C14 TaCo2 (space group No. 194), under uniaxial strain of +1.5% in the [11-20] direction / GGA-PBEsol / density of states within about 0.4 eV of the Fermi level: 1.431 states/eV per atom / energy relative to the unstrained cell: 3.028 meV/atom / uniaxial stress, positive in tension: 5.215 GPa